Relaxed structures from a DFT study of interstitial Li at the Ga core of the 90° Shockley partial in GaP (F-43m)

They can include metastable forms and reference structures, such as a clean host or a free molecule. Learned potentials proposed many of the starting structures, and made any amorphous part.

The defect in the dipole's cell (Ga288LiP288, charge +1), relaxed in r2SCAN:
577
Lattice="18.8726 -18.9398 0.0166 21.1277 18.9398 -0.0294 0 0 15.4207" pbc="T T T"
Ga 21.838 -15.374 0.011
P 15.071 -13.011 0.01
Ga 17.303 -12.22 0.01
P 10.559 -9.856 0.02
P 17.276 -9.854 0.008
Ga 19.507 -9.07 0.006
P 19.546 -6.705 0.007
P 26.159 -6.721 0.002
Ga 28.375 -5.966 0.022
Ga 8.264 -5.879 0.014
Ga 15.102 -5.904 0.002
Ga 21.775 -5.915 0.004
P 28.438 -3.598 0.017
P 34.83 -3.648 -0.007
P 8.171 -3.516 0.008
P 15.231 -3.539 -0.001
P 21.9 -3.549 0.003
Ga 3.649 -2.754 0.012
Ga 17.504 -2.756 0.004
Ga 24.131 -2.756 -0.005
P 17.843 -0.405 0.005
Ga 1.036 0.401 0.014
Ga 7.589 0.417 0.032
P 34.077 2.715 0.003
P 20.344 2.763 -0.001
P 13.833 2.903 -0.001
Ga 16.029 3.625 0.005
Ga 22.586 3.566 -0.005
Ga 36.303 3.566 -0.013
P 22.688 5.925 -0.001
P 29.432 5.867 0.034
P 16.082 5.961 0.01
Ga 18.289 6.728 0.001
Ga 24.928 6.707 0.003
Ga 31.677 6.69 0
P 11.669 9.049 -0.009
P 18.299 9.078 0.004
P 24.958 9.073 -0.001
Ga 13.878 9.812 0.029
Ga 20.509 9.871 -0.005
Ga 27.193 9.866 0.01
P 20.464 12.23 -0.009
P 27.164 12.237 -0.008
Ga 16.047 12.944 -0.005
Ga 22.678 13.021 -0.013
P 22.562 15.381 -0.024
Ga 18.12 16.15 -0.022
P 3.283 -0.401 0.069
Ga 29.417 3.477 0.089
P 13.85 12.157 0.07
Ga 30.658 -2.895 0.225
Ga 13.52 0.61 0.375
P 31.26 -0.602 0.75
Ga 11.176 0.58 1.3
P 33.325 -0.6 1.641
P 11.769 -3.432 1.789
P 10.561 2.825 1.818
P 16.319 -16.168 1.934
Ga 18.537 -15.368 1.937
P 18.426 -13.01 1.935
P 25.04 -12.98 1.911
Ga 13.913 -12.251 1.939
Ga 20.643 -12.222 1.933
P 13.909 -9.864 1.933
P 20.612 -9.862 1.931
P 27.219 -9.865 1.914
Ga 16.155 -9.069 1.937
Ga 22.826 -9.069 1.931
Ga 29.439 -9.142 1.93
P 29.431 -6.808 1.937
P 16.197 -6.695 1.942
P 22.857 -6.711 1.93
P 9.449 -6.63 1.937
Ga 18.445 -5.914 1.936
Ga 25.074 -5.94 1.928
Ga 11.709 -5.823 1.874
P 25.169 -3.577 1.924
P 4.822 -3.526 1.945
P 18.575 -3.548 1.941
Ga 33.748 -2.923 1.933
Ga 27.382 -2.824 1.938
Ga 14.123 -2.725 1.913
Ga 20.825 -2.748 1.927
P 27.709 -0.464 1.869
P 21.153 -0.394 1.91
Ga 23.417 0.407 1.859
Ga 37.745 0.413 1.892
P 4.069 2.765 1.916
P 17.054 2.768 1.933
P 23.704 2.76 1.913
Ga 32.836 3.437 1.931
Ga 25.983 3.525 1.92
Ga 6.236 3.615 1.889
Ga 19.271 3.563 1.931
Ga 12.72 3.678 1.908
P 32.793 5.84 1.919
P 19.367 5.922 1.929
P 26.058 5.899 1.925
P 12.767 6.001 1.928
Ga 8.367 6.737 1.872
Ga 14.984 6.721 1.938
Ga 21.587 6.72 1.928
P 21.616 9.082 1.925
P 28.335 9.068 1.938
Ga 17.19 9.846 1.934
Ga 23.842 9.876 1.925
P 17.148 12.199 1.932
P 23.811 12.242 1.918
Ga 19.345 13.003 1.92
Ga 26.04 13.047 1.923
P 19.229 15.361 1.906
Ga 21.421 16.169 1.902
P 21.097 18.53 1.904
Ga 9.44 -9.027 1.951
Ga 31.626 -6.058 2.041
Ga 7.055 -2.683 1.974
Ga 4.445 0.41 1.97
Ga 16.879 0.408 1.968
Ga 28.312 6.677 1.965
P 14.986 9.061 1.952
P 14.692 -0.416 2.057
P 6.741 -0.325 2.079
P 30.49 2.656 2.067
P 31.585 -3.72 2.174
Ga 29.86 0.366 2.379
P 11.329 -0.358 3.518
Ga 26.604 0.385 3.748
Ga 34.293 0.388 3.715
Ga 26.116 -9.116 3.847
P 12.814 -6.632 3.835
Ga 24.121 -2.768 3.848
Ga 10.751 -2.653 3.77
P 24.398 -0.41 3.822
P 36.587 -0.415 3.758
Ga 1.067 0.406 3.835
P 34.047 2.738 3.837
P 13.751 2.766 3.817
P 7.283 2.888 3.832
Ga 22.599 3.561 3.845
Ga 36.296 3.554 3.824
Ga 9.479 3.656 3.769
P 22.701 5.927 3.85
P 9.469 5.993 3.792
P 24.978 9.091 3.849
P 20.456 12.217 3.847
P 27.219 12.292 3.845
Ga 22.669 13.012 3.843
P 22.549 15.372 3.831
Ga 18.119 16.17 3.825
P 19.646 -16.174 3.861
Ga 21.851 -15.375 3.864
P 15.066 -13.022 3.861
P 21.743 -13.019 3.859
Ga 17.3 -12.228 3.86
Ga 23.946 -12.227 3.853
P 10.559 -9.864 3.873
P 17.277 -9.863 3.86
P 23.908 -9.876 3.855
Ga 19.507 -9.075 3.859
Ga 12.793 -9.027 3.854
P 26.118 -6.775 3.855
P 19.548 -6.712 3.859
Ga 28.337 -6.092 3.864
Ga 15.083 -5.88 3.87
Ga 21.773 -5.917 3.856
Ga 8.335 -5.772 3.871
P 28.329 -3.771 3.853
P 21.896 -3.555 3.853
P 34.837 -3.621 3.877
P 15.185 -3.509 3.883
P 8.355 -3.357 3.871
Ga 3.63 -2.763 3.861
Ga 17.48 -2.741 3.868
P 3.297 -0.404 3.853
P 17.851 -0.393 3.927
Ga 13.529 0.394 3.922
Ga 20.104 0.406 3.872
P 27.078 2.715 3.873
P 20.358 2.763 3.854
Ga 15.96 3.55 3.855
P 16.05 5.908 3.862
P 29.427 5.86 3.919
Ga 11.672 6.746 3.853
Ga 18.263 6.697 3.856
Ga 24.941 6.716 3.851
Ga 31.679 6.679 3.855
P 11.665 9.079 3.858
P 18.287 9.054 3.857
Ga 13.886 9.804 3.887
Ga 20.497 9.857 3.853
Ga 27.218 9.903 3.858
P 13.867 12.139 3.927
Ga 16.047 12.961 3.866
Ga 29.402 3.471 3.986
Ga 30.444 -2.924 4.104
Ga 7.724 0.581 4.086
P 29.878 -0.615 4.647
Ga 9.943 0.577 5.152
P 27.804 -0.607 5.515
P 33.417 -0.466 5.69
Ga 37.721 0.402 5.695
P 10.526 2.819 5.675
Ga 8.371 6.731 5.736
P 21.109 18.54 5.724
P 16.297 -16.176 5.782
Ga 18.523 -15.379 5.786
P 18.417 -13.018 5.79
P 25.039 -12.98 5.792
Ga 13.946 -12.213 5.789
Ga 20.637 -12.23 5.787
P 20.605 -9.869 5.788
P 27.221 -9.865 5.775
P 13.925 -9.839 5.779
Ga 16.168 -9.062 5.787
Ga 22.818 -9.077 5.781
Ga 29.435 -9.121 5.803
Ga 9.44 -9.03 5.799
P 29.43 -6.784 5.812
P 16.209 -6.697 5.784
P 22.845 -6.722 5.785
P 9.449 -6.634 5.796
Ga 25.063 -5.966 5.784
Ga 18.454 -5.915 5.786
Ga 11.706 -5.82 5.78
P 4.797 -3.555 5.781
P 18.586 -3.554 5.785
P 25.135 -3.612 5.784
P 11.759 -3.427 5.779
Ga 27.344 -2.916 5.763
Ga 20.833 -2.753 5.783
Ga 33.729 -2.832 5.789
Ga 7.014 -2.698 5.778
Ga 14.082 -2.684 5.828
P 6.476 -0.382 5.84
P 21.167 -0.401 5.793
Ga 4.286 0.401 5.812
Ga 16.695 0.407 5.839
Ga 23.395 0.418 5.77
P 4.062 2.769 5.778
P 17.031 2.759 5.785
P 23.687 2.769 5.781
Ga 19.259 3.55 5.778
Ga 32.919 3.544 5.804
Ga 6.24 3.614 5.779
Ga 12.726 3.579 5.75
Ga 25.951 3.553 5.775
P 12.755 5.932 5.765
P 19.361 5.913 5.782
P 26.047 5.918 5.786
P 32.842 5.911 5.781
Ga 14.965 6.696 5.791
Ga 21.584 6.709 5.777
Ga 28.299 6.701 5.82
P 14.98 9.043 5.81
P 21.612 9.071 5.778
P 28.33 9.083 5.792
Ga 17.187 9.829 5.784
Ga 23.839 9.862 5.776
P 17.153 12.181 5.782
P 23.802 12.226 5.769
Ga 19.344 13.007 5.772
Ga 26.028 13.026 5.767
P 19.229 15.37 5.756
Ga 21.423 16.176 5.756
Ga 31.635 -6.046 5.866
P 30.685 2.703 5.927
P 31.603 -3.705 5.951
P 14.398 -0.332 5.959
Ga 31.282 0.408 6.232
P 9.794 -0.373 7.369
Ga 10.397 -2.668 7.614
P 24.553 -0.409 7.635
Ga 26.857 0.388 7.585
Ga 34.532 0.373 7.571
Ga 9.492 3.629 7.614
P 19.634 -16.175 7.716
Ga 21.837 -15.374 7.714
P 15.071 -13.011 7.72
P 21.745 -13.013 7.715
Ga 17.304 -12.22 7.72
Ga 23.941 -12.187 7.704
P 10.558 -9.855 7.731
P 17.276 -9.855 7.719
P 23.92 -9.838 7.709
Ga 19.507 -9.07 7.717
Ga 26.138 -9.078 7.703
Ga 12.801 -9.049 7.71
P 12.841 -6.67 7.689
P 19.546 -6.705 7.718
P 26.16 -6.722 7.713
Ga 28.375 -5.966 7.733
Ga 8.262 -5.878 7.723
Ga 15.102 -5.904 7.713
Ga 21.775 -5.915 7.715
P 28.438 -3.598 7.728
P 34.83 -3.647 7.703
P 8.172 -3.517 7.717
P 15.231 -3.543 7.709
P 21.9 -3.55 7.714
Ga 3.648 -2.757 7.718
Ga 17.502 -2.756 7.715
Ga 24.131 -2.756 7.706
P 17.843 -0.407 7.716
P 36.735 -0.422 7.656
Ga 1.033 0.4 7.716
Ga 7.589 0.401 7.735
Ga 20.075 0.407 7.699
P 27.115 2.735 7.677
P 34.077 2.715 7.713
P 7.331 2.78 7.686
P 20.343 2.762 7.709
P 13.821 2.887 7.702
Ga 16.013 3.612 7.711
Ga 22.584 3.565 7.706
Ga 36.303 3.566 7.697
P 22.687 5.924 7.71
P 29.433 5.867 7.744
P 9.464 5.967 7.657
P 16.078 5.952 7.718
Ga 11.674 6.712 7.688
Ga 18.284 6.724 7.71
Ga 24.927 6.706 7.714
Ga 31.677 6.691 7.71
P 11.669 9.049 7.701
P 18.297 9.075 7.714
P 24.957 9.072 7.709
Ga 13.877 9.812 7.737
Ga 20.507 9.868 7.705
Ga 27.192 9.865 7.72
P 20.462 12.228 7.701
P 27.163 12.235 7.703
Ga 16.047 12.944 7.705
Ga 22.676 13.019 7.697
P 22.56 15.38 7.686
Ga 18.12 16.15 7.688
P 3.277 -0.404 7.759
Ga 29.417 3.477 7.8
P 13.85 12.158 7.78
Ga 30.658 -2.895 7.936
Ga 13.403 0.589 7.946
P 31.26 -0.602 8.461
Ga 11.175 0.588 8.988
P 33.326 -0.601 9.352
P 11.77 -3.425 9.498
P 10.559 2.827 9.523
P 16.319 -16.169 9.643
Ga 18.536 -15.369 9.646
P 18.426 -13.011 9.645
P 25.036 -12.976 9.619
Ga 13.913 -12.251 9.649
Ga 20.643 -12.223 9.642
P 13.909 -9.864 9.643
P 20.612 -9.863 9.641
P 27.219 -9.867 9.627
Ga 16.155 -9.069 9.649
Ga 22.826 -9.069 9.64
Ga 29.439 -9.144 9.64
P 29.431 -6.809 9.648
P 22.858 -6.712 9.641
P 9.449 -6.628 9.647
Ga 18.445 -5.914 9.648
Ga 25.075 -5.941 9.638
Ga 11.709 -5.816 9.585
P 25.169 -3.578 9.634
Ga 33.748 -2.923 9.643
Ga 27.382 -2.825 9.649
Ga 14.125 -2.713 9.616
Ga 20.824 -2.748 9.638
P 27.71 -0.464 9.58
P 21.151 -0.394 9.621
Ga 23.416 0.407 9.57
Ga 37.746 0.412 9.601
P 4.061 2.766 9.624
P 17.05 2.764 9.638
P 23.703 2.76 9.622
Ga 32.837 3.436 9.642
Ga 25.983 3.525 9.63
Ga 6.225 3.621 9.582
Ga 19.267 3.561 9.639
Ga 12.719 3.675 9.6
P 32.793 5.84 9.629
P 19.365 5.92 9.638
P 26.058 5.899 9.635
P 12.767 5.998 9.635
Ga 8.367 6.734 9.582
Ga 14.983 6.72 9.643
Ga 21.585 6.718 9.638
P 21.614 9.08 9.636
P 28.336 9.068 9.648
Ga 17.189 9.846 9.643
Ga 23.84 9.873 9.635
P 17.147 12.198 9.642
P 23.808 12.238 9.628
Ga 19.344 13.002 9.63
Ga 26.036 13.042 9.632
P 19.229 15.361 9.616
Ga 21.421 16.169 9.612
P 21.098 18.53 9.611
Ga 9.44 -9.026 9.662
P 16.197 -6.695 9.654
P 4.815 -3.533 9.655
P 18.575 -3.548 9.653
Ga 7.047 -2.699 9.68
P 14.656 -0.397 9.679
Ga 4.406 0.408 9.668
Ga 16.853 0.402 9.666
Ga 28.312 6.677 9.675
P 14.986 9.06 9.661
Ga 31.626 -6.059 9.751
P 6.685 -0.344 9.758
P 30.491 2.656 9.778
P 31.585 -3.72 9.884
Ga 29.861 0.366 10.089
P 11.321 -0.343 11.244
Ga 34.295 0.388 11.425
P 12.815 -6.632 11.543
Ga 10.752 -2.652 11.48
P 24.398 -0.41 11.533
P 36.59 -0.415 11.469
Ga 1.06 0.404 11.548
Ga 26.604 0.385 11.458
P 34.048 2.737 11.547
P 13.755 2.773 11.52
P 7.264 2.911 11.538
Ga 9.479 3.644 11.459
Ga 36.296 3.553 11.534
P 9.467 5.982 11.507
P 22.546 15.37 11.542
Ga 18.119 16.169 11.535
P 19.643 -16.174 11.572
Ga 21.846 -15.374 11.573
P 15.067 -13.022 11.571
P 21.741 -13.019 11.57
Ga 17.301 -12.228 11.571
Ga 23.943 -12.226 11.562
P 10.559 -9.864 11.582
P 17.278 -9.863 11.571
P 23.907 -9.875 11.566
Ga 19.508 -9.076 11.569
Ga 26.116 -9.116 11.558
Ga 12.794 -9.027 11.564
P 26.118 -6.776 11.566
P 19.549 -6.713 11.569
Ga 28.337 -6.093 11.574
Ga 15.082 -5.876 11.579
Ga 21.774 -5.917 11.566
Ga 8.335 -5.773 11.58
P 28.33 -3.771 11.563
P 21.896 -3.556 11.563
P 34.837 -3.622 11.588
P 15.182 -3.502 11.589
P 8.352 -3.353 11.58
Ga 3.626 -2.765 11.572
Ga 24.121 -2.768 11.558
Ga 17.477 -2.74 11.579
P 3.288 -0.405 11.568
P 17.837 -0.39 11.629
Ga 13.573 0.396 11.566
Ga 20.096 0.407 11.579
P 27.078 2.715 11.583
P 20.357 2.763 11.562
Ga 15.967 3.556 11.558
Ga 22.599 3.561 11.554
P 16.05 5.912 11.569
P 22.7 5.926 11.559
P 29.427 5.86 11.629
Ga 11.67 6.741 11.557
Ga 18.264 6.698 11.565
Ga 24.941 6.716 11.561
Ga 31.679 6.679 11.565
P 11.664 9.075 11.569
P 18.286 9.055 11.566
P 24.978 9.091 11.559
Ga 13.885 9.801 11.596
Ga 20.497 9.857 11.563
Ga 27.218 9.902 11.568
P 13.867 12.137 11.637
P 20.455 12.217 11.557
P 27.218 12.293 11.555
Ga 16.047 12.96 11.576
Ga 22.668 13.011 11.553
Ga 7.554 0.594 11.747
Ga 29.402 3.471 11.696
Ga 30.445 -2.924 11.814
P 29.879 -0.616 12.358
Ga 9.747 0.56 12.73
P 27.804 -0.607 13.225
P 33.418 -0.466 13.401
Ga 37.721 0.402 13.408
P 10.517 2.789 13.385
Ga 8.37 6.73 13.448
P 21.109 18.54 13.441
P 16.297 -16.176 13.494
Ga 18.523 -15.379 13.499
P 18.417 -13.018 13.501
P 25.035 -12.974 13.504
Ga 13.946 -12.214 13.499
Ga 20.636 -12.23 13.499
P 20.605 -9.869 13.499
P 27.221 -9.866 13.486
P 13.926 -9.84 13.488
Ga 16.168 -9.061 13.496
Ga 22.818 -9.078 13.492
Ga 29.434 -9.122 13.513
Ga 9.44 -9.031 13.509
P 29.43 -6.785 13.522
P 16.209 -6.695 13.493
P 22.846 -6.723 13.496
P 9.449 -6.633 13.506
Ga 25.062 -5.966 13.494
Ga 18.454 -5.915 13.496
Ga 11.708 -5.828 13.49
P 4.794 -3.555 13.492
P 18.585 -3.553 13.494
P 25.135 -3.612 13.494
P 11.76 -3.431 13.488
Ga 27.344 -2.916 13.473
Ga 20.833 -2.753 13.493
Ga 33.729 -2.832 13.5
Ga 7.011 -2.704 13.488
Ga 14.084 -2.687 13.538
P 21.163 -0.4 13.499
Ga 4.264 0.402 13.534
Ga 16.713 0.425 13.548
Ga 23.393 0.418 13.479
P 4.056 2.77 13.49
P 17.034 2.772 13.494
P 23.687 2.769 13.491
Ga 32.919 3.544 13.514
Ga 6.228 3.623 13.497
Ga 12.733 3.595 13.451
Ga 19.267 3.554 13.487
Ga 25.951 3.553 13.485
P 12.753 5.937 13.478
P 19.363 5.916 13.492
P 26.047 5.918 13.496
P 32.842 5.911 13.491
Ga 14.97 6.696 13.5
Ga 21.586 6.71 13.487
Ga 28.299 6.701 13.531
P 14.979 9.042 13.52
P 21.613 9.073 13.488
P 28.33 9.084 13.503
Ga 17.187 9.829 13.494
Ga 23.839 9.862 13.486
P 17.153 12.181 13.493
P 23.802 12.227 13.479
Ga 19.344 13.007 13.483
Ga 26.028 13.025 13.477
P 19.228 15.37 13.467
Ga 21.423 16.176 13.468
Ga 31.635 -6.047 13.577
P 6.454 -0.386 13.571
P 30.685 2.703 13.638
P 31.603 -3.706 13.661
P 14.402 -0.321 13.673
Ga 31.282 0.408 13.943
Li 11.929 0.6 13.89
P 9.805 -0.377 15.046
Ga 10.398 -2.683 15.325
P 24.552 -0.408 15.344
Ga 26.856 0.388 15.295
Ga 34.531 0.373 15.281
Ga 9.496 3.626 15.333
P 19.635 -16.175 15.429
P 21.745 -13.013 15.427
Ga 23.94 -12.187 15.421
P 23.92 -9.839 15.421
Ga 12.802 -9.052 15.42
Ga 26.137 -9.076 15.413
P 12.842 -6.673 15.399
P 36.734 -0.422 15.368
Ga 20.078 0.408 15.408
P 27.114 2.735 15.388
P 7.332 2.79 15.396
P 9.465 5.964 15.367
Ga 11.672 6.714 15.406
